Al5P2AsSb2 in Imm2, (100) surface, 6.1 Å film | HSE | EA: 4.89 eV
MnCu3Te4 in P-43m | HSE | maximum atom-resolved spin moment: 4.057 μB
ScTl2InBr6 in R3, Se substituting for Br (site 2 of 2), 1 in 18 | GGA-PBEsol (remark: doubtful: the moment doesn't fit the electron count, so bands are partly filled on this k-mesh) | total spin magnetic moment of the cell: 0.778 μB | maximum atom-resolved spin moment: 0.184 μB
L21 ScNi2Al, (110) facet, 8.5 Å thick film | GGA-PBEsol | density of states N(E) averaged over approximately E_F ± 0.2 eV: 0.665 states/eV per atom